Simulation summary

With PBE, we obtain for monoclinic Ta<sub>3</sub>NbAs<sub>3</sub>P [#5] a ΔH<sub>mix</sub> relative to Nb<sub>4</sub>As<sub>3</sub>P (C2) and Ta<sub>4</sub>As<sub>3</sub>P (C2) of -0.968 meV per atom.